crystal	symmetry	case	theory	result
InGa5PAs5	Pm	neutral Ga vacancy (site 3 of 5), 24-atom cell	DFT-r2SCAN	mean outward shift of the defect site's first shell of neighbours -0.098 Å; largest shift of a host atom 0.194 Å
Ge8SSe2Te5	Pm, no. 6	neutral antisite S on the Se sublattice (6-fold site), 32-atom cell	DFT-HSE06	calculated widest gap near the Fermi level 0.664 eV; calculated gap between filled and empty levels 0.664 eV